Simulation summary

We ran HSE on a nanosheet of CdI2 and found that its E_vac − E_VBM is 7.0 eV. When the Pb4SnSeTe4 (1 1 0) surface [No. 107] (6.4 Å thin film) is calculated with r²SCAN, the surface energy is 0.1 J/m^2. We ran r²SCAN on a neutral Ga-on-Fe antisite defect (Ga_Fe) (14-fold site) in Fe8Ga [No. 139] (cell size N_atoms = 27) and found that its N(E) within ~0.4 eV of E_F is 0.595 states/eV per atom, its spin polarization around the Fermi energy is -43.13 %, its net magnetic moment of the simulation cell (spin only) is 59.86 μB and its largest on-site spin moment is 2.806 μB. When the LaSF (11-20) surface [No. 187] (16.4 Å thin film) is calculated with r²SCAN, the E_vac − E_VBM is 5.3 eV. We ran HSE on a neutral Ti-on-Al antisite defect (Ti_Al) in Ti3Cu2Al [No. 123] (cell size N_atoms = 24) and found that its N(E) within ~0.4 eV of E_F is 0.776 states/eV per atom. When the Co5Ge3 (10-11) surface [No. 193] (3.7 Å thin film) is calculated with r²SCAN, the surface energy is 1.3 J/m^2. We ran HSEsol on Ti2Ru3Sb2 [No. 160] and found that its theoretical smallest direct gap is 1.410 eV. When the NiF3 (11-20) surface [No. 148] (4.8 Å thin film) is calculated with vdW-DF, the E_vac − E_VBM is 8.4 eV. We ran MACE-MPA-0+D3(BJ) (machine-learned potential) on a neutral Te monovacancy (V_Te) (6-fold site) in Bi2Sb2Se3Te3 [No. 12] (30-atom cell, chemical potentials of the pure elements) and found that its formation energy is 1.9 eV. We ran r²SCAN on a neutral Pt monovacancy (V_Pt) in PtAs [No. 164] (cell size N_atoms = 36) and found that its N(E) within ~0.4 eV of E_F is 0.403 states/eV per atom. We ran revTPSS on a nanosheet of SiAsS [No. 2] (1L) and found that its harmonic mean of the directional hole effective masses is 1.323 m0. When Sn substituting for Ge (5-fold site) in URh2Ge2 [Cmme] (1 in 12) is calculated with r²SCAN (remark: not the ground state), the N(E) within ~0.4 eV of E_F is 0.790 states/eV per atom, the spin polarization around the Fermi energy is 40.96 %, the net magnetic moment of the simulation cell (spin only) is 15.01 μB and the largest on-site spin moment is 2.432 μB. We ran GGA-PBEsol on Y3Al3In2N8 [P2/m] and found that its heat of formation is -1.0 eV atom⁻¹. When a N-for-O substitution (N_O) in UOTe [No. 129] (on 1 of 8 sublattice sites) is calculated with GGA-PBEsol, the cell parameter a is 3.930 Å, the cell length c is 7.400 Å, the ⟨d_NN⟩ (dopant site, 4-fold coordination) is 2.264 Å and the ΔV_atom/V_atom is -0.367 %. When Nb5SnGe2 [No. 69] is calculated with r2SCAN+SOC, the N(E) within ~0.4 eV of E_F is 0.419 states/eV per atom. When the TiVRhGa (1 1 0) surface [No. 216] (8.6 Å thin film) is calculated with GGA-PBEsol, the work function Φ is 4.5 eV. We ran r²SCAN on Ga7N3Sb4 [R3] and found that its average volume per atom is 20 A^3/atom. We ran SevenNet-0 (machine-learned potential) on a Ga-for-Al substitution (Ga_Al) in delafossite AgAlO2 [No. 166] (on 1 of 7 sublattice sites) and found that its substitution energy E_sub is 2.9 eV. When KNaNbOF5 [P4/nmm] is calculated with GGA-PBEsol, the theoretical largest energy gap near the Fermi level is 4.576 eV and the theoretical energy gap between occupied and unoccupied states is 4.576 eV. We ran vdW-DF3-opt1 on a neutral As monovacancy (V_As) in CdSiAs2 [No. 115] (cell size N_atoms = 32) and found that its N(E) within ~0.4 eV of E_F is 0.229 states/eV per atom. When Ca2Cu2PAs [No. 187] is calculated with GGA-PBEsol, the theoretical bandgap is 0.0 eV. We ran SevenNet-l3i5 (machine-learned potential) on CdZn5Se4TeS [No. 143] and found that its average volume per atom is 25 A^3/atom. When NbAu4 [No. 87] is calculated with SevenNet-l3i5 (machine-learned potential), the stiffness matrix element C44 is 13.69 GPa, the Poisson's ratio ν_H in the Hill approximation is 0.451, the polycrystalline longitudinal sound velocity is 3.224 km/s, the aggregate shear-wave velocity V_S is 0.967 km/s and the Debye temperature from elastic constants is 125.3 K. We ran r2SCAN-L on a W-for-Pt substitution (W_Pt) in Pt2Al3 [No. 164] (on 1 of 18 sublattice sites) and found that its N(E) within ~0.4 eV of E_F is 0.296 states/eV per atom. We ran HSE on Nb7WCo16 [No. 215] (remark: doubtful: the cell and its end members may not have kept one structure) and found that its excess enthalpy over a mechanical mixture of Fd-3m NbCo2 and Fd-3m WCo2 is 68.09 meV atom⁻¹. When a Ni-for-Si substitution (Ni_Si) in BaCo2Si2 [No. 139] (on 1 of 10 sublattice sites) is calculated with SOGGA (remark: doubtful: this method may have relaxed the cell to another structure than the given one), the substitution energy E_sub is 2.7 eV. When the IrNiSi (1 1 0) surface [No. 216] (7.7 Å thin film) is calculated with BLYP, the work function Φ is 4.7 eV. We ran r²SCAN on the (10-11) surface of ScFe6Ge6 [P6/mmm] (7.5 Å film) (remark: not the ground state) and found that its N(E) within ~0.2 eV of E_F is 0.526 states/eV per atom, its spin polarization around the Fermi energy is -8.79 % and its largest on-site spin moment is 2.837 μB. When the VTaO4 (0 1 0) surface [No. 14] (7.0 Å thin film) is calculated with GAM, the E_vac − E_VBM is 5.3 eV. When the La2CoPtO6 (0 1 0) surface [No. 14] (8.7 Å thin film) is calculated with r²SCAN, the surface energy is 1.2 J/m^2. We ran MACE-MPA-0 (machine-learned potential) on MgBiO3 [No. 146] and found that its stiffness matrix element C44 is 51.99 GPa and its Poisson's ratio ν_H in the Hill approximation is 0.299. When a Nb-for-Sb substitution (Nb_Sb) in CuSbS [No. 62] (on 1 of 8 sublattice sites) is calculated with ωB97X (remark: doubtful: the moment doesn't fit the electron count, so bands are partly filled on this k-mesh), the theoretical energy gap between occupied and unoccupied states is 0.000 eV, the net magnetic moment of the simulation cell (spin only) is 1.5 μB and the largest on-site spin moment is 1.380 μB.